Relaxed structures from a DFT study of Si on As's site at the Al core of the 90° Shockley partial in AlAs (F-43m)

They can include metastable forms and reference structures, such as a clean host or a free molecule. Learned potentials proposed many of the starting structures, and made any amorphous part.

The defect in the dipole's cell (Al288As287Si, net moment 1 μB), relaxed in r2SCAN:
576
Lattice="19.6482 -19.728 0.0167 22.0094 19.728 -0.0284 0 0 16.0645" pbc="T T T"
As 20.465 -16.855 0.018
Al 22.763 -16.026 0.016
As 15.69 -13.559 0.017
As 22.651 -13.566 0.011
Al 18.015 -12.735 0.014
Al 24.943 -12.719 0.012
As 10.991 -10.282 0.019
As 17.98 -10.27 0.013
As 24.907 -10.266 0.008
Al 20.303 -9.452 0.009
Al 13.32 -9.427 0.009
As 20.334 -6.988 0.012
As 27.228 -6.998 0.003
Al 8.61 -6.151 0.007
Al 22.654 -6.164 0.006
Al 29.538 -6.206 0.015
Al 15.7 -6.141 0.016
As 36.282 -3.784 -0.004
As 15.812 -3.677 0.029
As 22.778 -3.699 0.003
As 29.604 -3.743 0.003
Al 3.814 -2.882 0.001
Al 18.176 -2.868 0.021
Al 1.145 0.417 0.026
Al 20.834 0.423 0.013
As 35.492 2.83 0.018
As 21.174 2.872 0.007
Al 23.511 3.708 -0.003
Al 37.817 3.705 -0.004
Al 16.683 3.764 0.004
As 30.655 6.104 0.028
As 16.752 6.206 0.008
As 23.628 6.167 0.001
Al 19.05 7.009 0.002
Al 25.962 6.977 0.003
Al 32.995 6.956 0.002
As 25.997 9.442 -0.001
As 19.065 9.46 0.007
Al 14.462 10.238 0.022
Al 21.367 10.281 -0.002
Al 28.326 10.26 0.006
As 21.323 12.739 -0.003
As 28.298 12.727 -0.012
Al 16.725 13.499 -0.002
Al 23.63 13.558 -0.011
As 23.516 16.017 -0.02
Al 18.893 16.834 -0.014
As 3.479 -0.427 0.057
As 18.492 -0.418 0.055
Al 30.646 3.62 0.076
As 14.432 12.68 0.062
Al 31.927 -3.013 0.199
Al 13.916 0.626 0.268
As 32.489 -0.607 0.697
Al 11.565 0.67 1.334
As 34.773 -0.608 1.769
As 12.196 -3.542 1.919
As 28.82 -0.473 1.91
Al 24.345 0.424 1.934
As 10.993 3.017 1.883
As 16.999 -16.845 2.025
Al 19.312 -16.018 2.024
As 19.186 -13.56 2.019
As 26.098 -13.569 2.003
Al 14.482 -12.768 2.024
Al 21.496 -12.741 2.015
As 14.475 -10.282 2.019
As 21.455 -10.281 2.014
As 28.343 -10.277 2.003
Al 23.763 -9.455 2.013
Al 30.655 -9.51 2.007
Al 9.829 -9.426 2.029
Al 16.81 -9.45 2.022
As 30.641 -7.081 2.009
As 16.845 -6.977 2.03
As 23.786 -6.998 2.01
As 9.836 -6.936 2.014
Al 19.184 -6.163 2.021
Al 26.094 -6.183 2.005
Al 12.17 -6.045 1.974
As 5.017 -3.703 2.014
As 19.309 -3.698 2.03
As 26.185 -3.722 1.994
Al 35.151 -3.037 2.022
Al 7.343 -2.868 2.022
Al 21.651 -2.865 2.008
Al 28.494 -2.932 1.999
Al 14.636 -2.821 2.02
As 21.985 -0.413 1.998
Al 4.664 0.416 2.038
Al 39.343 0.43 1.992
As 4.282 2.864 2.001
As 17.732 2.867 2.024
As 24.682 2.872 1.991
Al 34.206 3.574 2.022
Al 6.566 3.704 1.965
Al 20.046 3.702 2.019
Al 27.057 3.668 1.994
Al 13.251 3.863 1.952
As 27.137 6.138 2.004
As 34.154 6.073 2.004
As 20.165 6.162 2.014
As 13.306 6.283 1.999
Al 29.486 6.945 2.04
Al 8.73 7.012 1.967
Al 15.618 7.018 2.013
Al 22.479 6.992 2.01
As 29.512 9.431 2.015
As 15.618 9.456 2.029
As 22.514 9.454 2.009
Al 17.914 10.273 2.017
Al 24.833 10.273 2.006
As 17.869 12.724 2.021
As 24.802 12.737 2
Al 20.161 13.555 2.006
Al 27.123 13.56 1.997
As 20.045 16.012 1.999
Al 22.334 16.848 1.989
As 22.025 19.305 1.994
Al 32.935 -6.299 2.112
As 7.044 -0.409 2.071
Al 17.408 0.414 2.093
As 31.765 2.778 2.133
As 32.89 -3.867 2.238
As 15.073 -0.399 2.171
Al 31.064 0.403 2.408
Si 11.026 -0.297 3.64
As 38.13 -0.42 3.938
Al 27.692 0.403 3.887
Al 35.739 0.407 3.931
Al 9.942 3.808 3.932
As 20.478 -16.855 4.026
Al 22.779 -16.03 4.019
As 15.684 -13.57 4.027
As 22.648 -13.575 4.02
Al 24.947 -12.756 4.01
Al 18.01 -12.744 4.024
As 10.99 -10.291 4.034
As 17.979 -10.28 4.024
As 24.893 -10.304 4.016
Al 20.301 -9.46 4.021
Al 27.19 -9.492 4.011
Al 13.311 -9.41 4.017
As 27.18 -7.055 4.013
As 20.336 -6.999 4.021
As 13.327 -6.916 3.998
Al 29.496 -6.336 4.018
Al 22.652 -6.169 4.015
Al 8.65 -6.105 4.025
Al 15.684 -6.125 4.036
As 29.48 -3.92 3.99
As 22.771 -3.709 4.01
As 8.626 -3.623 4.016
Al 3.808 -2.888 4.02
Al 18.156 -2.858 4.034
Al 25.089 -2.881 3.998
Al 11 -2.747 3.956
As 3.499 -0.432 4.009
As 25.38 -0.426 3.97
Al 1.163 0.419 4.007
Al 20.87 0.419 4.032
Al 8.339 0.499 3.969
As 28.208 2.829 4.022
As 7.709 2.894 3.983
As 14.27 2.927 3.978
As 21.189 2.87 4.017
As 35.462 2.854 4.014
Al 16.603 3.703 4.017
Al 23.526 3.701 4.004
Al 37.805 3.694 3.995
As 9.886 6.241 3.978
As 16.712 6.161 4.026
As 23.639 6.164 4.011
Al 32.994 6.945 4.02
Al 12.176 7.049 4.011
Al 19.021 6.983 4.021
Al 25.972 6.98 4.012
As 19.051 9.441 4.024
As 26.009 9.45 4.011
As 12.155 9.477 4.017
Al 14.472 10.23 4.045
Al 21.356 10.272 4.018
Al 28.34 10.278 4.018
As 21.317 12.733 4.015
As 28.33 12.757 4.004
Al 16.72 13.522 4.038
Al 23.624 13.554 4.007
As 23.51 16.014 3.997
Al 18.879 16.855 3.998
As 36.274 -3.752 4.064
As 15.771 -3.654 4.051
As 18.51 -0.411 4.096
Al 13.748 0.509 4.057
Al 30.622 3.62 4.132
As 30.646 6.102 4.071
As 14.447 12.659 4.084
Al 31.696 -3.043 4.234
As 31.168 -0.625 4.705
As 28.873 -0.63 5.76
Al 10.983 0.648 5.843
As 7.043 -0.389 5.93
As 16.978 -16.852 6.032
Al 19.299 -16.03 6.029
As 19.176 -13.569 6.033
As 26.099 -13.564 6.016
Al 21.489 -12.751 6.027
Al 14.515 -12.731 6.036
As 14.49 -10.258 6.021
As 21.445 -10.291 6.03
As 28.343 -10.272 6.021
Al 23.752 -9.468 6.02
Al 30.65 -9.489 6.045
Al 9.829 -9.435 6.046
Al 16.823 -9.444 6.031
As 30.634 -7.058 6.049
As 16.859 -6.979 6.027
As 23.767 -7.013 6.025
As 9.833 -6.944 6.037
Al 19.194 -6.164 6.028
Al 26.075 -6.216 6.022
Al 12.17 -6.073 6.018
As 26.138 -3.765 6.013
As 5.026 -3.699 6.026
As 19.321 -3.705 6.025
As 12.196 -3.577 5.992
Al 28.451 -3.048 5.99
Al 7.349 -2.852 6.011
Al 21.661 -2.871 6.021
As 34.787 -0.455 5.974
As 22.003 -0.422 6.024
Al 4.669 0.417 5.973
Al 24.33 0.432 5.999
Al 39.309 0.419 5.961
As 4.286 2.864 6
As 17.718 2.873 6.026
As 24.669 2.879 6.016
As 11.015 3.046 6.008
Al 6.566 3.71 5.998
Al 20.046 3.696 6.018
Al 27.031 3.688 6.013
Al 13.317 3.821 6.027
As 34.201 6.149 6.028
As 13.306 6.249 6.022
As 20.166 6.16 6.025
As 27.13 6.153 6.025
Al 8.73 7.018 5.99
Al 15.616 7.012 6.041
Al 22.483 6.988 6.019
As 29.507 9.442 6.034
As 22.518 9.452 6.022
Al 17.915 10.269 6.033
Al 24.838 10.272 6.02
As 17.874 12.718 6.039
As 24.807 12.738 6.013
Al 20.16 13.567 6.02
Al 27.129 13.562 6.011
As 20.044 16.027 6.009
Al 22.335 16.858 6.002
As 22.03 19.316 5.971
Al 32.936 -6.282 6.101
Al 35.101 -2.913 6.055
Al 14.601 -2.788 6.059
As 14.82 -0.314 6.149
Al 17.276 0.436 6.06
As 31.939 2.839 6.142
Al 34.279 3.681 6.057
Al 29.476 6.963 6.062
As 15.617 9.451 6.056
As 32.887 -3.853 6.172
Al 32.512 0.439 6.427
As 10.264 -0.449 7.87
As 25.536 -0.421 7.946
Al 27.936 0.405 7.901
As 20.472 -16.859 8.029
Al 22.771 -16.035 8.024
As 15.687 -13.564 8.046
As 22.651 -13.574 8.029
Al 18.011 -12.739 8.044
Al 24.94 -12.725 8.012
As 17.978 -10.273 8.042
As 24.899 -10.275 8.025
Al 20.3 -9.454 8.039
Al 27.201 -9.461 8.027
Al 13.323 -9.436 8.034
As 13.356 -6.957 8.007
As 20.332 -6.99 8.041
As 27.206 -7.015 8.033
Al 22.652 -6.165 8.035
Al 8.615 -6.15 8.047
Al 15.703 -6.143 8.03
As 29.55 -3.788 8.036
As 36.257 -3.752 8.049
As 8.533 -3.687 8.045
As 15.819 -3.677 8.016
As 22.776 -3.701 8.032
Al 3.836 -2.867 8.039
Al 10.869 -2.859 7.965
Al 18.185 -2.865 8.03
Al 25.101 -2.867 8.019
As 3.568 -0.406 8.014
As 18.516 -0.416 8.006
As 38.255 -0.422 7.989
Al 1.188 0.417 8.003
Al 7.969 0.426 8.042
Al 20.856 0.423 8.004
Al 35.909 0.364 8.008
As 28.243 2.847 7.996
As 35.482 2.824 8.047
As 7.657 2.885 8.02
As 21.182 2.874 8.027
As 14.421 3.041 8.044
Al 23.518 3.708 8.022
Al 37.802 3.697 8.025
Al 9.891 3.816 8.036
Al 16.704 3.782 8.05
As 9.865 6.246 8.005
As 16.763 6.221 8.049
As 23.633 6.168 8.03
Al 32.996 6.949 8.043
Al 12.171 7.023 8.037
Al 19.06 7.02 8.039
Al 25.966 6.978 8.034
As 26 9.444 8.032
As 12.159 9.453 8.03
As 19.072 9.471 8.041
Al 21.373 10.294 8.031
Al 28.329 10.264 8.042
As 28.303 12.733 8.027
As 21.331 12.753 8.027
Al 16.711 13.531 8.039
Al 23.639 13.573 8.022
As 23.532 16.034 8.009
Al 18.874 16.848 8.018
As 10.992 -10.286 8.058
Al 29.513 -6.233 8.052
Al 30.646 3.614 8.117
As 30.655 6.1 8.066
Al 14.463 10.25 8.064
As 14.427 12.691 8.102
Al 31.844 -3 8.208
Al 13.976 0.648 8.328
As 32.247 -0.633 8.578
Al 11.694 0.643 9.517
As 12.269 -3.602 9.919
As 16.999 -16.848 10.047
Al 19.31 -16.022 10.041
As 19.187 -13.562 10.045
As 26.075 -13.521 10.02
Al 21.497 -12.743 10.039
As 14.476 -10.285 10.049
As 21.453 -10.283 10.043
As 28.339 -10.256 10.035
Al 23.759 -9.459 10.038
Al 30.655 -9.497 10.049
As 30.645 -7.07 10.045
As 23.778 -7 10.042
Al 19.184 -6.158 10.049
Al 26.084 -6.184 10.038
Al 12.194 -6.088 9.997
As 26.171 -3.725 10.033
Al 21.652 -2.862 10.036
Al 28.479 -2.933 10.035
Al 14.702 -2.823 10.03
As 28.785 -0.475 9.985
As 34.772 -0.513 9.963
As 21.983 -0.409 10.014
Al 24.347 0.422 9.961
Al 39.365 0.424 9.996
As 4.242 2.862 10.025
As 24.686 2.871 10.021
As 10.987 2.961 10.006
Al 20.074 3.711 10.046
Al 27.061 3.667 10.026
Al 6.493 3.763 9.999
Al 13.253 3.826 10.03
As 27.141 6.139 10.036
As 34.158 6.061 10.042
As 20.181 6.17 10.045
Al 8.715 7.038 10.008
Al 22.492 7.002 10.041
As 22.524 9.464 10.04
Al 17.913 10.277 10.048
Al 24.842 10.286 10.038
As 17.869 12.728 10.047
As 24.814 12.751 10.033
Al 20.161 13.563 10.035
Al 27.136 13.582 10.036
As 20.047 16.019 10.021
Al 22.336 16.853 10.012
As 22.055 19.312 9.976
Al 14.483 -12.772 10.057
Al 9.83 -9.421 10.067
Al 16.81 -9.447 10.051
As 16.844 -6.972 10.053
As 9.843 -6.925 10.054
Al 32.931 -6.251 10.144
As 5.042 -3.68 10.056
As 19.307 -3.692 10.051
Al 35.146 -2.915 10.071
Al 7.366 -2.81 10.081
As 15.268 -0.426 10.113
Al 4.672 0.418 10.06
Al 17.538 0.415 10.074
As 17.773 2.875 10.051
Al 34.219 3.553 10.065
As 13.307 6.256 10.053
Al 29.491 6.944 10.076
Al 15.616 7.014 10.056
As 29.516 9.433 10.051
As 15.617 9.454 10.065
As 32.892 -3.819 10.242
As 7.05 -0.354 10.16
As 31.774 2.756 10.166
Al 31.058 0.377 10.412
As 11.829 -0.412 11.76
Al 27.662 0.411 11.938
Al 35.891 0.404 11.93
Al 24.931 -12.74 12.045
As 24.887 -10.29 12.048
Al 27.184 -9.477 12.043
As 27.18 -7.042 12.046
As 13.337 -6.925 12.038
Al 29.497 -6.322 12.048
As 29.489 -3.908 12.025
As 22.762 -3.705 12.048
Al 25.082 -2.88 12.039
Al 11.196 -2.781 11.977
As 3.462 -0.428 12.015
As 25.354 -0.423 12.019
As 38.257 -0.411 12.009
Al 1.143 0.419 12.018
As 14.336 2.87 12.012
As 7.574 3.018 12.022
Al 16.632 3.7 12.049
Al 23.536 3.707 12.035
Al 37.819 3.702 12.029
Al 9.863 3.818 12.011
As 23.649 6.172 12.043
As 9.863 6.256 12.004
Al 32.997 6.942 12.05
Al 25.98 6.993 12.041
As 26.023 9.467 12.042
Al 21.358 10.274 12.047
Al 28.356 10.306 12.05
As 21.317 12.733 12.042
As 28.362 12.794 12.038
Al 23.623 13.555 12.037
As 23.504 16.013 12.025
Al 18.898 16.859 12.031
As 20.454 -16.856 12.055
Al 22.75 -16.026 12.052
As 15.696 -13.562 12.06
As 22.638 -13.57 12.051
Al 18.019 -12.737 12.055
As 10.994 -10.292 12.067
As 17.983 -10.272 12.056
Al 20.304 -9.455 12.053
Al 13.318 -9.416 12.052
As 20.332 -6.991 12.055
Al 22.65 -6.167 12.05
Al 15.692 -6.126 12.067
Al 8.685 -6.029 12.063
As 15.791 -3.656 12.084
As 36.291 -3.749 12.071
As 8.717 -3.509 12.061
Al 3.798 -2.882 12.051
Al 18.173 -2.852 12.065
As 18.553 -0.407 12.13
Al 14.11 0.398 12.1
Al 20.896 0.422 12.066
As 28.206 2.832 12.06
As 21.205 2.875 12.05
As 35.494 2.85 12.057
As 30.652 6.09 12.106
As 16.727 6.158 12.057
Al 12.162 7.041 12.051
Al 19.03 6.984 12.05
As 19.055 9.44 12.051
As 12.155 9.473 12.052
Al 14.468 10.239 12.076
As 14.449 12.673 12.106
Al 16.725 13.53 12.062
Al 30.633 3.601 12.16
Al 31.709 -3.03 12.252
Al 8.067 0.619 12.254
As 31.196 -0.615 12.776
Al 10.37 0.622 13.397
As 28.884 -0.614 13.795
As 5.01 -3.715 14.05
Al 28.467 -3.031 14.022
Al 7.32 -2.828 14.042
As 34.869 -0.463 13.959
Al 24.307 0.438 14.045
Al 39.381 0.428 14.012
As 4.225 2.869 14.049
As 10.991 2.948 13.973
Al 13.274 3.744 14.019
Al 27.027 3.698 14.043
As 13.298 6.193 14.038
Al 8.713 7.036 14.014
Al 24.836 10.269 14.05
As 24.8 12.731 14.043
Al 27.119 13.556 14.038
As 20.051 16.014 14.04
Al 22.338 16.852 14.036
As 22.072 19.315 14.023
As 16.987 -16.848 14.074
Al 19.302 -16.022 14.071
As 19.182 -13.562 14.068
As 26.071 -13.524 14.067
Al 14.522 -12.726 14.068
Al 21.493 -12.745 14.065
As 14.493 -10.252 14.062
As 21.449 -10.284 14.065
As 28.339 -10.253 14.051
Al 23.756 -9.464 14.061
Al 30.649 -9.478 14.073
Al 9.83 -9.424 14.071
Al 16.826 -9.438 14.066
As 16.857 -6.972 14.069
As 23.772 -7.008 14.061
As 30.644 -7.045 14.077
As 9.841 -6.931 14.065
Al 32.947 -6.273 14.128
Al 19.192 -6.159 14.067
Al 26.08 -6.208 14.058
Al 12.185 -6.076 14.063
As 26.152 -3.757 14.051
As 19.313 -3.697 14.071
As 12.242 -3.587 14.07
Al 21.654 -2.867 14.062
Al 35.142 -2.926 14.064
Al 14.647 -2.796 14.11
As 6.752 -0.427 14.053
As 21.981 -0.416 14.084
Al 4.485 0.408 14.063
Al 17.355 0.423 14.128
As 17.742 2.868 14.063
As 24.666 2.884 14.055
Al 20.058 3.698 14.054
Al 34.303 3.687 14.079
Al 6.49 3.756 14.051
As 20.171 6.16 14.057
As 27.129 6.162 14.057
As 34.207 6.153 14.059
Al 15.599 6.991 14.063
Al 22.485 6.988 14.05
Al 29.478 6.967 14.087
As 15.611 9.436 14.079
As 22.517 9.45 14.053
As 29.511 9.448 14.063
Al 17.911 10.253 14.06
As 17.877 12.701 14.058
Al 20.162 13.555 14.052
As 32.916 -3.837 14.194
As 31.963 2.826 14.185
As 14.971 -0.347 14.255
Al 32.631 0.443 14.459
As 10.221 -0.411 15.665
Al 27.918 0.417 15.918
Al 35.98 0.392 15.942
Al 10.835 -2.79 15.978
As 25.528 -0.417 15.981
As 38.295 -0.429 16.028
Al 7.935 0.38 16.006
As 7.648 2.857 16.012
As 28.241 2.855 16.025
Al 9.875 3.806 15.956
As 9.856 6.24 16.009
Al 12.163 7.012 16.035
As 12.157 9.445 16.049
Al 27.211 -9.451 16.064
As 13.351 -6.946 16.063
As 8.524 -3.693 16.056
Al 25.102 -2.865 16.051
As 14.4 3.013 16.054
